1. hcp yttrium: PBE (remark: doubtful) ⟨v<sub>F</sub>⟩ 2.661 10⁵ m/s
2. ordered Zr<sub>0.5</sub>Ti<sub>0.5</sub>N (P-6m2): LDA (remark: doubtful) ⟨v<sub>F</sub>⟩ 4.159 10⁵ m/s
3. L10 CuNi: PBE ⟨v<sub>F</sub>⟩ 2.986 10⁵ m/s
4. indium bismuthide (P4/nmm): PBEsol (remark: doubtful) ⟨v<sub>F</sub>⟩ 6.643 10⁵ m/s